Simulation summary

At the vdW-DF-cx level, C24H10F24N10Ir2 [P-1] (remark: doubtful: it includes the strain energy of another functional's geometry) shows a heat of formation of -0.8 eV per atom. At the DFT (PBEsol) level, TiCr2RuC2 [P63/mmc] shows a heat of formation of -0.3 eV per atom. At the DFT-LDA level, CaIrAlO6 [P-31c] (remark: doubtful: it includes the strain energy of another functional's geometry) shows a heat of formation of -2.2 eV per atom. At the r²SCAN+rVV10 level, K2PbBr4 [C2/m] (remark: doubtful: it includes the strain energy of another functional's geometry) shows a heat of formation of -1.7 eV per atom. According to PET-OMat-S (machine-learned potential), Pb4CdSe5 [Immm] has a heat of formation of -0.5 eV per atom. According to r2SCAN meta-GGA, LaPd6Sb [P4/mmm] has a heat of formation of -0.6 eV per atom. According to PET-OMat-S (machine-learned potential), Co4CuSn5 [P4/mmm] has a heat of formation of 0.2 eV per atom. According to DFT (PBEsol), MnCo2Al4 [R-3m] has a heat of formation of -0.4 eV per atom. At the PET-MAD-S 1.6 (machine-learned potential) level, K5H4F [R-3m] shows a heat of formation of -0.8 eV per atom. According to rVV10, PbSi8C [R3m] (remark: doubtful: it includes the strain energy of another functional's geometry) has a heat of formation of 0.4 eV per atom. According to DFT (PBEsol), NbMoIr6 [P-6m2] has a heat of formation of -0.5 eV per atom. According to MACE-MPA-0 (machine-learned potential), InGa3P4 [P-4m2] has a heat of formation of -0.4 eV per atom.